4H-SiC in P63mc, Cu on Si's site, 4H polytype, charge -3, on the Si site with 4 C at 1.89 to 1.90 Å, atom: Si with 4 C at 1.80 to 1.91 Å, 3.0 Å from the defect
functional: r²SCAN
Bader charge of Si (ground state): 2.77 e
change in the Bader charge of Si (from the perfect crystal): 0.01 e

H_i in a-In-Ga-Zn-O (In:Ga:Zn = 10:1:1), averaged over samples
functional: HISS + transition-state theory with r2SCAN prefactors
remark: a learned potential made the glass; the activation energy is too high, to judge by measurements
log10 of the defect's diffusivity in cm²/s (at 100 °C, Fermi level at the conduction band minimum, with trapping at charge -1): -21.4
log10 of the defect's diffusivity in cm²/s (at 200 °C, Fermi level at the conduction band minimum, with trapping at charge -1): -17.1
log10 of the defect's diffusivity in cm²/s (at 300 °C, Fermi level at the conduction band minimum, with trapping at charge -1): -14.3
log10 of the defect's diffusivity in cm²/s (at 400 °C, Fermi level at the conduction band minimum, with trapping at charge -1): -12.3